Calculated properties

CsAgSe (P4/nmm) by DFT-LDA -> V/N 27.7 Å³/atom
tetragonal IrNiCu (No. 107), at 5 gigapascals by MS0 -> V/N 11.6 Å³/atom
triclinic MgGa2S3Se (No. 1) by GGA-PBEsol -> V/N 22.6 Å³/atom
orthorhombic BaO3 (No. 41), at 5 gigapascals by optB88-vdW -> V/N 15.5 Å³/atom